Simulation summary

MnFe$_{3}$Pd$_{3}$Ni [Pmm2, no. 25], at 8 GPa | DFT-r2SCAN | magnetic moment per atom: 1.8 μB/atom
CaSc$_{2}$FeS$_{6}$ [R$\bar{3}$, no. 148] | WC | magnetic moment per atom: 0.2 μB/atom
SnCu$_{3}$O$_{4}$ [Pmm2, no. 25] | BEEF-vdW | magnetic moment per atom: 0.1 μB/atom
GdGa$_{2}$Sb [P4/mmm, no. 123] | DFT-PBEsol | magnetic moment per atom: 1.7 μB/atom